Calculated properties

Task: estimate the MS-PBEl result for SnAg$_{2}$CaGe (Cmcm, #63) (remark: doubtful: it includes the strain energy of another functional's geometry).
Answer: energy of mixing from CaAg2Ge2 and CaAg2Sn2 in the I4/mmm structure 8.078 meV/atom